DFT results

MnGaGe (space group I4/mmm), (001) surface, 5.7 Å thick
functional: PBEsol+DMFT
largest local d moment surviving at long times in the paramagnet: 2.449 μB
maximum equal-time d-shell moment: 2.925 μB

Rh7Al (space group Fm-3m), neutral Rh vacancy (next to 2 Al and 10 Rh), 32-atom cell
functional: r2SCAN
avg. 1NN radial relaxation around the defect (+ outward, − inward): -0.018 Å
maximum atomic displacement in the host lattice: 0.045 Å

BaMgCdPAs (space group Cmc2₁)
functional: MS0
harmonic average of the effective mass of holes over crystal directions: 0.306 m₀

SrMgHg2Al2 (space group C2/m)
functional: r2SCAN
DOS within ~0.4 eV of EF: 0.352 states/eV per atom

RuIr₃Co₃ (space group P6₃/m), Fe_{Ru} center, 1/4 substitution
functional: PBEsol
lattice parameter a: 6.904 Å
c: 4.186 Å
average of the 12 shortest interatomic distances from the doping site: 2.563 Å
relative change in mean atomic volume: -0.596 %

MoSn₄S₁₀ (space group C2/m)
functional: r²SCAN+rVV10
net magnetic moment μ: 0.13 μ_B/atom

NaScAsPO₇ (space group P1)
functional: r2SCAN
electron effective mass: 0.76 m₀

B₄PAsSb₂ (space group R3m), (112̄0) surface, 8.7 Å thick
functional: HISS
theoretical energy gap: 1.24 eV